DFT results

Within r²SCAN, VCrMnSi [F-43m] is found to have an Im ε_inter at ħω = 3 eV of 29 and an Im ε_inter at ħω = 5 eV of 11.
PdAg [P-6m2] was studied in r²SCAN, where its Im ε_inter at ħω = 3 eV equals 11 and its Im ε_inter at ħω = 5 eV equals 4.5.